Simulation summary

amorphous HfO2 with 6.7 OH per nm², reaction O-[C4H12NSi]* + Hf(NEtMe)4 → O-Hf(NEtMe)3* + [C4H12NSi]NEtMe (Hf(NEtMe)4 = tetrakis(ethylmethylamido)hafnium) at a full inhibitor layer of bis(dimethylamino)dimethylsilane (bound by SiMe2(NMe2)2 + H* → SiC4H12N* + C2H7N; 1.7 per nm²), 1.19 nm² cell, gas at 10 Pa by transition-state theory on rev-vdW-DF2//r2SCAN+rVV10 (remark: not checked against measurements; a higher saddle may lie on the way; from a constrained structure, not a true saddle; one patch of a glass that a learned potential made; other bonds change too; the true top may be higher; with estimated vibrations) => log10 of the net turnover frequency in s⁻¹ at 150 °C, neglecting competing reactions -19.0, log10 of the net turnover frequency in s⁻¹ at 250 °C, neglecting competing reactions -16.5, log10 of the net turnover frequency in s⁻¹ at 350 °C, neglecting competing reactions -14.7